DFT results

Crystal & Symmetry & System & Theory & Result \\
\hline
Cd$_{4}$Hg$_{3}$Se$_{2}$Te$_{5}$ & P1 & - & DFT (r2SCAN) & lattice constant a 4.570 Å; lattice constant b 10.16 Å; lattice constant c 11.15 Å \\
intermetallic BaPd$_{3}$Ga$_{2}$ & P6/mmm & point defect Au$_\text{Pd}$, 1 in every 18 substituted & DFT (r2SCAN) & lattice constant a 5.830 Å; lattice constant c 3.949 Å; mean distance from the doped site to its 8 nearest neighbours 2.786 Å; change in volume per atom 0.746 % \\
SnPtO$_{4}$ (tin platinum oxide) & P2/m & point defect Sb$_\text{Sn}$, 1 in every 4 substituted & DFT (r2SCAN) & lattice constant a 4.666 Å; lattice constant b 3.199 Å; lattice constant c 4.665 Å; mean distance from the doped site to its 6 nearest neighbours 2.022 Å; change in volume per atom 0.987 % \\
NiSi & - & (001) film, about 8 Å thick & DFT (PBEsol) & lattice constant a 3.376 Å; lattice constant b 5.082 Å; mean distance to the nearest neighbour 2.251 Å; height between the outermost atoms 6.711 Å \\
Ba$_{3}$SiO & Imma & point defect As$_\text{Si}$, 1 in every 6 substituted & DFT (r2SCAN) & lattice constant a 7.558 Å; lattice constant b 10.75 Å; lattice constant c 7.560 Å; mean distance from the doped site to its 5 nearest neighbours 3.440 Å; change in volume per atom -0.534 % \\
TiV2Si6 & C222 & - & DFT (r2SCAN) & lattice constant a 4.603 Å; lattice constant b 7.938 Å; lattice constant c 6.386 Å \\
intermetallic Ca$_{2}$La$_{3}$Ir$_{2}$ & C2/m & - & DFT (r2SCAN) & lattice constant a 12.90 Å; lattice constant b 3.988 Å; lattice constant c 9.420 Å; density 6.878 g/cm³; mean distance to the nearest neighbour 2.952 Å; β of the conventional cell 118.6 ° \\
intermetallic YbPdPb & P$\bar{6}$2m & point defect Y$_\text{Yb}$, 1 in every 9 substituted & DFT (r2SCAN) & lattice constant a 7.850 Å; lattice constant c 3.825 Å; mean distance from the doped site to its 11 nearest neighbours 3.202 Å; change in volume per atom -0.064 % \\
Na$_{2}$Ba$_{2}$UO$_{2}$S$_{4}$ & P$\bar{1}$ & - & DFT (r2SCAN) & lattice constant a 6.395 Å; lattice constant b 6.743 Å; lattice constant c 6.793 Å \\
intermetallic CrPd$_{3}$ & Pm$\bar{3}$m & - & DFT (PBEsol) & lattice constant a 3.834 Å; density 10.94 g/cm³; mean distance to the nearest neighbour 2.711 Å; mean distance from Pd to its 12 nearest neighbours 2.711 Å \\
Nb$_{10}$Si$_{6}$C & P$\bar{3}$1m & - & DFT (r2SCAN) & lattice constant a 7.567 Å; lattice constant c 5.248 Å \\
Pb$_{7}$SnSe$_{8}$ (lead tin selenide) & P$\bar{1}$ & - & hybrid DFT (HSE06) & lattice constant a 4.350 Å; lattice constant b 9.729 Å; lattice constant c 11.51 Å \\
intermetallic Cu$_{3}$In$_{7}$ & Im$\bar{3}$m & - & DFT (r2SCAN) & lattice constant a 9.426 Å \\
Al$_{6}$Ge$_{5}$ & R$\bar{3}$c & substitutional Bi on the Al site, 1 in 24 & DFT (r2SCAN) & lattice constant a 11.57 Å; lattice constant c 11.72 Å; mean distance from the doped site to its 5 nearest neighbours 2.893 Å; change in volume per atom 2.018 % \\
intermetallic TaPdCu$_{4}$ & F$\bar{4}$3m & point defect Pt$_\text{Pd}$, 1 in every 4 substituted & DFT (r2SCAN) & lattice constant a 6.745 Å; mean distance from the doped site to its 16 nearest neighbours 2.826 Å; change in volume per atom -0.051 % \\
intermetallic HfPt$_{3}$Pd$_{4}$ & C2/m & point defect Ti$_\text{Hf}$, 1 in every 4 substituted & DFT (r2SCAN) & lattice constant a 16.16 Å; lattice constant b 4.002 Å; lattice constant c 3.929 Å; mean distance from the doped site to its 12 nearest neighbours 2.755 Å; change in volume per atom -0.868 % \\
ZrPt$_{2}$S$_{2}$Se$_{4}$ & P3m1 & point defect As$_\text{S}$ (next to 3 Pt), 25% As doping & r²SCAN+D3(BJ) & lattice constant a 3.708 Å; lattice constant c 16.36 Å; mean distance from the doped site to its 3 nearest neighbours 2.453 Å; change in volume per atom 0.227 % \\
In2Ga5Sb7 & P1 & - & DFT (PBEsol) & lattice constant a 6.235 Å; lattice constant b 7.632 Å; lattice constant c 9.831 Å \\
intermetallic Sc$_{9}$ZrAl$_{2}$ & P4/mmm & point defect In$_\text{Al}$, 1 in every 4 substituted & DFT (r2SCAN) & lattice constant a 4.480 Å; lattice constant c 13.66 Å; mean distance from the doped site to its 12 nearest neighbours 3.198 Å; change in volume per atom 1.074 % \\
YPt$_{6}$B$_{2}$ (yttrium platinum boride) & P$\bar{3}$1m & - & DFT (r2SCAN) & lattice constant a 5.548 Å; lattice constant c 5.521 Å \\
Ca4Pt3Ag & R-3m & - & DFT (r2SCAN) & lattice constant a 4.966 Å; lattice constant c 24.35 Å; density 8.175 g/cm³; mean distance to the nearest neighbour 2.989 Å; shortest distance between two atoms 2.948 Å \\
intermetallic MgPdNiIn & F$\bar{4}$3m & - & DFT (r2SCAN) & lattice constant a 6.292 Å \\
intermetallic ScHf$_{2}$Ir$_{9}$ & P4/mmm & - & DFT (r2SCAN) & lattice constant a 3.938 Å; lattice constant c 11.80 Å \\
GaTaO4 & I41md & W substituting for Ta, 1 in 8 & DFT (r2SCAN) & lattice constant a 6.542 Å; lattice constant c 6.068 Å; mean distance from the doped site to its 6 nearest neighbours 1.970 Å; change in volume per atom -0.261 % \\